Q: What does r2SCAN+rVV10 give for triclinic Cs2GeO2Se in P-1?
A: The calculated density is 4.64 g cm⁻³, the energy relative to the most stable decomposition products is 17 meV atom⁻¹ and the E_coh is 3.99 eV/atom.

Q: What does r2SCAN+rVV10 give for orthorhombic RbGe3As3 in Pnma?
A: The calculated density is 4.80 g cm⁻³, the energy relative to the most stable decomposition products is -10 meV atom⁻¹ and the E_coh is 3.43 eV/atom.

Q: What does HSE06+D3 give for hexagonal lithium zinc antimonide (LiZnSb) in P63mc?
A: The mean atomic volume is 19.0 A^3/atom.

Q: What does r2SCANh give for Gd3BiMo6O24 in P1?
A: The energy gap at the r²SCANh level is 4.00 eV.

Q: What does r²SCAN give for the (1 0 0) face of monoclinic ordered IrAs2.875P0.125 in Pm (remark: may be polar)?
A: The specific surface energy is 1.29 J m⁻².

Task: estimate the HSE06+D3 result for orthorhombic silicon monoselenide (SiSe) in Pnma.
Answer: calculated Eg 0.72 eV

Q: What does r²SCAN give for orthorhombic Zr2V3Si4 in Pnma (spin-restricted)?
A: The calculated density is 5.55 g cm⁻³, the E_coh is 5.71 eV/atom and the N(EF) is 0.52 per eV per atom.

Q: What does r²SCAN give for He_{i} in α-nickel(II) sulfide?
A: The binding energy of a single interstitial He atom is -2.26 eV, the change in cell volume induced by one extra helium atom is 6.8 Å^3 and the change in total magnetic moment of the cell on adding one He atom is 0.00 Bohr magnetons.

Q: What does PBEsol give for rhombohedral Ca2Pd3Al in R-3m?
A: The bulk modulus K is 97 GPa.

Task: estimate the r²SCAN result for tetragonal Pd4Ag5 in I4/mmm.
Answer: mean atomic volume 16.1 A^3/atom

Task: estimate the PBE0 result for monoclinic Ba15MgO4F24 in Cm.
Answer: calculated Eg 5.72 eV

Task: estimate the r2SCAN+rVV10 result for triclinic Rb4In2S5 in P-1.
Answer: bulk modulus K 22 GPa

Task: estimate the r²SCAN result for rhombohedral Sr6CdHf(BO3)6 in R-3.
Answer: bulk modulus K 79 GPa

Q: What does r²SCAN give for the (1 0 2) face of orthorhombic ordered TiGe1.5Si0.5 in Pmma?
A: The specific surface energy is 1.25 J m⁻².

Task: estimate the r²SCAN result for monoclinic InAlO3 in C2/m.
Answer: mean atomic volume 11.8 A^3/atom

Task: estimate the r²SCAN result for the (3 1 0) face of tetragonal SrCu9Si2 in I41/amd.
Answer: specific surface energy 1.34 J m⁻²

Task: estimate the r2SCAN+rVV10 result for triclinic Zr7N8 in P-1.
Answer: bulk modulus K 238 GPa

Task: estimate the RPBE result for the (0001) surface of HfBr in R-3m.
Answer: H adsorption energy (RPBE) 0.263 eV, CO adsorption energy (RPBE) -0.01 eV and RPBE adsorption energy of H relative to that of CO 0.27 eV

Task: estimate the r²SCAN result for SrPd3Zn2 in P6/mmm.
Answer: mean atomic volume 18.2 A^3/atom

Task: estimate the r²SCAN result for V6SiSb in Pm-3.
Answer: total magnetic moment per atom 0.00 μ_B/atom

Task: estimate the r²SCAN result for the (0 6 1) face of orthorhombic Gd2Ni2In in Cmmm.
Answer: specific surface energy 1.22 J m⁻²

Task: estimate the r2SCAN+U+rVV10 result for orthorhombic CrOF in Pmmn.
Answer: calculated density 4.50 g cm⁻³ and energy relative to the most stable decomposition products 43 meV atom⁻¹

Q: What does r2SCAN, against HSE06's band edges give for interstitial Sc in BaSn3O4 in P-62c?
A: The donor ionization energy is 0.52 eV, the acceptor ionisation energy (EA − EV) is 2.14 eV and the distance of the deepest charge transition level from the closer band edge is 0.96 eV.

Task: estimate the r2SCAN+rVV10 result for monoclinic BaAl4Se7 in Pc.
Answer: total magnetic moment per atom 0.00 μ_B/atom

Task: estimate the r²SCAN result for orthorhombic Sr3Al2Si2 in Immm.
Answer: total magnetic moment per atom 0.00 μ_B/atom

Task: estimate the r²SCAN result for the (2 -1 0) face of triclinic Ba17Cr12SnS36 in P1.
Answer: specific surface energy 0.58 J m⁻²

Q: What does HSE06 with spin-orbit coupling give for AgIn3As2Te2 in P-4m2?
A: The minimum direct gap minus fundamental gap from HSE06 with spin-orbit coupling is 0.00 eV and the HSE06 energy gap without minus with spin-orbit interaction is 0.17 eV.

Q: What does r2SCAN+rVV10 give for rhombohedral CrGeS3 in R-3?
A: The bulk modulus K is 43 GPa.

Q: What does the study of doping limits (r2SCAN+rVV10, against HSE06's band edges) give for rhombohedral Sb2Se2S in R-3m?
A: The n-type pinning energy below the CBM is 0.024 eV and the p-type doping limit above the VBM is -0.42 eV.

Task: estimate the r²SCAN result for the (001) surface of Cd2V2O7 in C2/m.
Answer: specific surface energy 0.64 J m⁻²

Q: What does r²SCAN give for Cu4Au3Zn in P4/mmm?
A: The calculated density is 13.43 g cm⁻³, the E_coh is 3.49 eV/atom and the N(EF) is 0.291 per eV per atom.

Task: estimate the r²SCAN result for monoclinic Pd4B in C2/c.
Answer: shear modulus μ 38 GPa and Young's modulus 107 GPa